Calculated properties

| Formula | Space group | Theory | Remark | Result |
|---|---|---|---|---|
| PtInBi | F-43m | r2SCAN | - | CIELAB lightness L* 82; CIELAB a* -4; CIELAB b* 3; chroma in the CIE L*a*b* colour space 5 |
| Zr5Te | C2/m | r2SCAN | - | incompressibility 96 GPa |
| Mg₃Ni₂In₇ | Cmmm, orthorhombic | r2SCAN | - | absorptive part of the interband relative permittivity at 3 eV 12; absorptive part of the interband relative permittivity at 5 eV 2.8 |
| CsSnSe3 | P-1 | r2SCAN+rVV10 | - | me* 0.61 m_e |
| CaAuZnAl2 | I4mm | r2SCAN | metallic, and in good metals electrons carry most of the heat | Pugh ratio (K/G) 2.15; longitudinal speed of sound 4.56 km/s; speed of sound (transverse waves) 2.45 km/s; average sound velocity 2.73 km/s; Debye characteristic temperature 302 K; minimum lattice thermal conductivity 0.72 W/m·K |
| IrTeSe | P3m1, trigonal | r2SCAN+rVV10 | - | cell volume per atom 22.0 Å³ per atom |
| SnNbF₆ | C2/m, monoclinic | r2SCAN | - | pressure derivative of the band gap -62.8 meV/GPa; calculated dE_g/d ln V 0.55 eV; calculated volume deformation potential of the minimum direct band gap -0.07 eV; relative change in magnetic moment per unit volumetric strain, (dM/M)/(dV/V) 0.03; bulk modulus −V(∂P/∂V) 8.7 GPa |
| Sr3MgO | Pm-3m | r2SCAN+rVV10 | - | Js 0.027 T; spin polarization at EF 14 % |
| Y₃Co₆Ga₂ | Im-3m, cubic | r2SCAN | - | Js 0.49 T; spin polarization at EF -56 % |
| CaFe₄(PO₄)₄ | P-1, triclinic | HSE06 | - | magnitude of the largest Fe magnetic moment within atomic spheres 3.93 Bohr magnetons; magnitude of the largest O magnetic moment within atomic spheres 0.12 Bohr magnetons |
| Sc₂RuAl | P4/mmm, tetragonal | r2SCAN | - | spectral reflectance R(λ) at 450 nm 50 %; spectral reflectance R(λ) at 550 nm 51 %; spectral reflectance R(λ) at 633 nm 53 %; spectral reflectance R(λ) at 650 nm 52 % |
| AgMgZnF₆ | C2/c, monoclinic | r2SCAN | - | hole mass along an axis tilted 15° from [10−1] 3.1 m_e; mh* along b 4.0 m_e; hole mass along an axis tilted 17° from [101] 5.4 m_e |